DFT results

trigonal Mg₂SSe in P3m1 / DFT (PBE) / cell volume per atom 25 A^3/atom